Computed values

According to harmonic transition-state theory on optB88-vdW//rev-vdW-DF2, the SiH₄* → SiH₃* + H* step on Ni-terminated δ-Ni₂Si(100), indexed with b < a < c, at an Cl precoverage of 5.7 nm⁻² (surface cell area 1.05 nm²) (remark: the same calculation in rev-vdW-DF2 missed its lab check on clean surfaces' barriers) has a log10 of the forward rate coefficient in s⁻¹ at 200 °C of 8.8, a log10 of the forward rate coefficient in s⁻¹ at 300 °C of 9.6, a log10 of the forward rate coefficient in s⁻¹ at 400 °C of 10.1, a log10(k_rev/s⁻¹) at 300 °C, per site at unit coverages of 8.3 and a log10(reaction probability per collision from the gas) at 300 °C, site blocking by the layer ignored of 0.0.

At the ωB97M-V/SMD//B3LYP-D4 level, the wet-etch reaction in which aqueous OH⁻ breaks the Si-Si bond of silicon modeled as a Si(SiH₃)₂(OH)-SiH₃ cluster (2 extra explicit H2O, [etchant] = 1 M, associative pathway) (remark: this method missed its lab check) shows a gas-phase electronic energy term in the Gibbs free energy barrier ΔG‡ at 25 °C of 26.9 kJ mol⁻¹, a continuum solvation contribution to ΔG‡ at 25 °C of 17.3 kJ mol⁻¹, a zero-point vibrational energy (ZPVE) contribution to the Gibbs energy of activation at 25 °C of 1.1 kJ mol⁻¹, a thermal enthalpy contribution to the Gibbs free energy of activation at 25 °C of -5.6 kJ mol⁻¹ and an entropic barrier −TΔS‡ at 25 °C of 14.9 kJ mol⁻¹.

According to DFT-PBEsol, randomly placed Ta atoms on Al sites in copper dialuminide [I4/mcm] (6.2 defects per 100 lattice sites, i.e. 9% of the Al sublattice) has a minimum Ta–Ta nearest-neighbor distance of 2.60 Å, a d_min(Ta–Cu) of 2.61 Å, a d_min(Ta–Al) of 2.60 Å, a minimum Cu–Cu nearest-neighbor distance of 2.35 Å, a d_min(Cu–Al) of 2.40 Å and a minimum Al–Al nearest-neighbor distance of 2.60 Å.

According to TASK, H interstitial near the amorphous Al₂O₃/amorphous Si₃N₄ interface (on the a-Si₃N₄ side, 2.3 Å from interface 2, bonds: 1 N at charge +1, 1 Si at charge -1) (remark: one site in one model; shallow levels aren't counted) has a stable charge state at the VBM of amorphous Si₃N₄ of 1 e and a most stable charge state when EF lies at the CBM of a-Si₃N₄ of -1 e.